Calculated properties

wurtzite Zn₀.₆₇Mg₀.₃₃O(0001) capacitor with short-circuited Au(111) electrodes, thickness 8 cation layers, zigzag-chain ordering of the minority cation, fcc-Au strained to the film's in-plane lattice, single domain, abrupt interfaces, P pointing from the first layer to the last
functional: r²SCAN+rVV10
remark: not checked against measurements; an electrode reconstructed
DOS(EF) of cation plane 7: 0.0024 per eV per cation
DOS(EF) of cation plane 8: 0.021 per eV per cation

ferroelectric Pca2_1 Hf₀.₅Zr₀.₅O₂(001) film sandwiched between Mo(110) electrodes under short-circuit conditions, 8 cation planes thick, ordered alloy, bcc Mo strained to fit the film, abrupt single-domain model, polarization counted from cubic fluorite, polarized from bottom to top, one added O atom between cation planes 4 and 5 from the bottom, one per 79 Å², neutral cell, planes counted from the interface the polarization points away from
functional: r²SCAN+rVV10
remark: not checked against measurements
DOS(EF) of cation plane 7: 0.0084 per eV per cation
DOS(EF) of cation plane 8: 0.16 per eV per cation

ferroelectric Pca2_1 HfO₂(001) film sandwiched between W(110) electrodes under short-circuit conditions, 8 cation planes thick, bcc W strained to fit the film, abrupt single-domain model, polarization counted from cubic fluorite, with 1 O removed for each outermost cation at its top interface, polarized away from the top interface, planes counted from the interface that the polarization points away from
functional: r²SCAN+rVV10
remark: not checked against measurements
DOS(EF) of cation plane 7: 0.0084 per eV per cation
DOS(EF) of cation plane 8: 0.22 per eV per cation

wurtzite-phase Ga₀.₆₇Sc₀.₃₃N (0001) layer between two grounded Ta-terminated TaC (111) contacts, 8-cation-layer monodomain film, minority cations ordered in zigzag chains, sharp interfaces, NaCl-type TaC electrodes strained to the film lattice, layer index increasing in the direction of the polarization
functional: r²SCAN+rVV10
remark: not checked against measurements
DOS(EF) of cation plane 7: 0.014 per eV per cation
DOS(EF) of cation plane 8: 0.039 per eV per cation

a shorted capacitor of polar (Pca21) ZrO2 (001) between Au(111) electrodes, 8 cation planes thick, fcc Au strained to fit the film, abrupt single-domain model, polarization counted from cubic fluorite, planes counted from the interface that the polarization points away from
functional: r²SCAN+rVV10
remark: not checked against measurements; an electrode reconstructed
DOS(EF) of cation plane 7: 0.0021 per eV per cation
DOS(EF) of cation plane 8: 0.034 per eV per cation

a shorted capacitor of polar (Pca21) HfO2 (001) between Cr(110) electrodes, 8 cation planes thick, bcc Cr strained to fit the film, abrupt single-domain model, polarization counted from cubic fluorite, planes counted from the interface that the polarization points away from
functional: r²SCAN+rVV10
remark: not checked against measurements; the electrode is strained by up to 5.4%
DOS(EF) of cation plane 7: 0.0085 per eV per cation
DOS(EF) of cation plane 8: 0.17 per eV per cation

FE Hf₀.₅Zr₀.₅O₂(001) (Pca2_1) between Si-terminated CoSi₂(001) plates with no voltage across them, 8 cation planes thick, ordered alloy, fluorite-type CoSi2 strained to fit the film, abrupt single-domain model, polarization counted from cubic fluorite, with 1/2 F added for each outermost cation at its top interface, polarized toward the top interface, planes counted from the interface that the polarization points away from
functional: r²SCAN+rVV10
remark: not checked against measurements; the electrode is strained by up to 5.1%
DOS(EF) of cation plane 7: 0.0050 per eV per cation
DOS(EF) of cation plane 8: 0.10 per eV per cation